Computed values

| Formula | Symmetry | Theory | Result |
|---|---|---|---|
| tetragonal Ti₄Ir₅Zn | P4/mmm, #123 | r2SCAN | 400–700 nm absorption cross section per volume of a sphere in water in the small-particle limit 9.2 μm²/μm³; 700–1350 nm absorption cross section per volume of a sphere in water in the small-particle limit 4.1 μm²/μm³ |
| tetragonal ScHfIn | I4mm, #107 | r2SCAN | Drude plasma energy ħΩ_p 3.96 eV; Fermi velocity v_F (rms) 4.63 ×10⁵ m/s; resistivity–mean free path product (ρλ) 16.0 ×10⁻¹⁶ Ω m²; lowest plasma frequency ω_p 2.18 eV; maximum plasma frequency 4.60 eV; resistivity × MFP along the best axis 12.4 ×10⁻¹⁶ Ω m² |
| monoclinic BaLaTe₄ | C2/m, #12 | r2SCAN+rVV10 | Drude plasma energy ħΩ_p 3.01 eV; Fermi velocity v_F (rms) 6.16 ×10⁵ m/s; resistivity–mean free path product (ρλ) 41.7 ×10⁻¹⁶ Ω m²; lowest plasma frequency ω_p 0.49 eV; maximum plasma frequency 4.90 eV; resistivity × MFP along the best axis 18.8 ×10⁻¹⁶ Ω m² |
| tetragonal Hf₂Ta₂Ir | I4/mmm, #139 | r2SCAN | reflectance at 450 nm 52 %; reflectance at 550 nm 52 %; reflectance at 633 nm 55 %; reflectance at 650 nm 54 % |
| orthorhombic Dy₃NS₃ | Pnma, #62 | r2SCAN | volume per atom 20.9 Å³/atom |
| monoclinic Y₃Au₄Ge₂ | C2/m, #12 | r2SCAN | average Y Bader charge 1.82 e; average Au Bader charge -1.11 e; average Ge Bader charge -0.52 e |
| orthorhombic TiNF | Pmmn, #59 | r2SCAN+rVV10 shifted to the HSE06 gap | computed absorption edge offset above E_g 0.01 eV; photon energy at which the direct absorption coefficient reaches 10 μm⁻¹ 3.06 eV; linear absorption coefficient (direct transitions, 589 nm) 5.1 per μm; theoretical maximum power conversion efficiency of a 0.5 μm thick solar cell from direct absorption 28.6 % |
| triclinic C₉H₉NO₂S | P-1, #2 | r2SCAN+rVV10 | elastic tensor component C11 18.8 GPa; elastic tensor component C12 15.6 GPa; elastic tensor component C13 7.0 GPa; elastic tensor component C22 37.6 GPa; elastic tensor component C23 11.3 GPa; elastic tensor component C33 16.5 GPa |
| tetragonal SrYMg₂ | P4/mmm, #123 | r2SCAN | total magnetic moment per atom 0.07 μB/atom |
| monoclinic Li₂PbSiSe₃S | Cm, #8 | r2SCAN | V_zz at the Li nucleus 0.16 ×10²¹ V/m²; η of the EFG at Li 0.15; abs(C_Q) for Li 0.154 MHz; maximum lithium nuclear quadrupole resonance (NQR) frequency 0.078 MHz; V_zz at the Pb nucleus 6.59 ×10²¹ V/m²; η of the EFG at Pb 0.79 |
| monoclinic Mg₃PtGa₃ | C2/m, #12 | r2SCAN | formation enthalpy -0.43 eV atom⁻¹ |
| orthorhombic ordered Hf₀.₅Ti₀.₅TaB₂ | Pmm2, #25 | r2SCAN | unscreened Drude ħω_p 4.13 eV; smallest principal Drude plasma energy ħω_p 2.85 eV; lowest volume plasmon energy E_p 21.99 eV; solar absorptivity of the opaque material 47 %; luminous transmittance of a 10 nm thick film 27 %; spectral width of the indefinite-permittivity range 0.00 eV |